First-principles data

When Mn2AlB4 (Immm) is calculated with DFT (r2SCAN), the volume is 8.4 Å³/atom.
When h-W2N3 is calculated with vdW-DF-cx, the density is 12.20 g/cm³, the energy above competing phases is 355 meV/atom and the states at Fermi level is 0.40 per eV per atom.
We ran DFT (r2SCAN) on Mg2SnSiN4 (I-4) and found that its volume is 12.2 Å³/atom.
We ran hybrid DFT (HSE06) on CuCd2InS4 (I-42m) and found that its computed least direct gap is 1.46 eV.
When chalcopyrite MgSnAs2 (I-42d) is calculated with HSEsol (remark: without LO-TO splitting), the highest zone-center phonon frequency is 294 cm-1.
We ran the bands' velocities (r2SCAN, with PBEsol's spin-orbit correction) on TaZnGa2 (P4/mmm) (spin-orbit: if heavy) and found that its plasma energy in r2SCAN, with any correction for spin-orbit coupling is 6.75 eV.
When BaCu2SnS4 (P3121) is calculated with HSE06 with spin-orbit coupling where it matters, at 300 K, the density-of-states mass of the electrons in HSE06 is 0.22 mₑ.
We ran PBEsol+U, on the structure from r2SCAN+U on MnNbCl6 (P-31c) and found that its electronic permittivity is 3.51.
We ran Boltzmann equation in r2SCAN+rVV10 on BaMgTe2 (Pnma) (temperature: 300) and found that its mean lattice thermal conductivity at 300 K by the Boltzmann equation in r2SCAN is 1.41 W/(m K), its lattice thermal conductivity in r2SCAN with dispersion forces at 300 K in the worst direction is 1.12 W/(m K), its ratio of the lattice thermal conductivity in r2SCAN with dispersion forces at 300 K in the best direction to that in the worst is 1.69, its mean width of the phonons, as a share of their frequency, in r2SCAN with dispersion forces at 300 K is 1.9 % and its share of the lattice thermal conductivity that is tunnelling between modes at 300 K by the Boltzmann equation in r2SCAN is 8.00 %.
We ran DFT (r2SCAN) on La2Zn17 (R-3m) and found that its product of λ and the phonons' mean square energy is 64.9 meV² and its logarithmic mean energy of the phonons that couple in r2SCAN, with any correction for spin-orbit coupling is 13.7 meV.
We ran r2SCANh on Ag2HgSiSe4 (I-42m) and found that its computed least direct gap is 0.96 eV, its computed band gap with spin-orbit coupling is 0.88 eV, its density is 6.13 g/cm³ and its energy above competing phases is 12 meV/atom.
We ran DFT (r2SCAN) on MoPd8 (I4/mmm) and found that its formation energy is -0.09 eV/atom.
When the CaBeTe2 (103) surface (I-42d) is calculated with DFT (r2SCAN) (remark: perhaps lowered by a distortion), the surface energy is 0.33 J/m2.
When LiNi2O4 (Imma) is calculated with r2SCAN+U, the formation energy is -1.23 eV/atom.
We ran hybrid DFT (HSE06) on Cu3PSe3S (Cm) and found that its formation energy is -0.29 eV/atom.
When KLaSiSe4 (P21) is calculated with DFT (r2SCAN), the volume is 29.8 Å³/atom.
We ran r2SCAN0 on Hf2TiO6 (P21/c) and found that its volume is 10.9 Å³/atom.
When Ba3ZnO4 (R-3c) is calculated with TASK, the computed excess of the least direct gap over the band gap in TASK is 0.08 eV.
When AgBe2AlTe4 (I-42m) (temperature: 900, carriers: electrons, doping: 19) is calculated with AMSET, without screening, in r2SCAN with spin-orbit coupling, the mobility of electrons at 900 K by AMSET is 33 cm²/(V s), the Seebeck coefficient with 10¹⁹ electrons per cm³ at 900 K by AMSET is -421 μV/K and the peak power factor with electrons at 900 K by AMSET is 35.6 μW/(cm K²).
We ran r2SCAN's bands fitted to HSE06's (with spin-orbit coupling) on Ca3SnSe4 (R-3m) (temperature: 600, bands: hse06, carriers: holes, doping: 19) and found that its band gap of the bands used, in HSE06 with spin-orbit coupling is 2.00 eV.
When Ba(O2)2 (C2/c) is calculated with DFT (r2SCAN) (remark: the magnetic order is undecided), the largest atomic moment is 0.42 μB, the magnetisation is 0.32 T and the lead of parallel spins over the best other order is 3 meV per magnetic atom.
When Tm6Pd2Al (Immm) is calculated with DFT (r2SCAN), the shear modulus is 31 GPa and the Young's modulus is 82 GPa.
We ran DFT (r2SCAN) on ScAgGe (P-62m) and found that its bulk modulus is 103 GPa.
When Ti3Sn7O20 (Cmmm) is calculated with DD-r2SCANH with spin-orbit coupling, the computed band gap is 4.03 eV.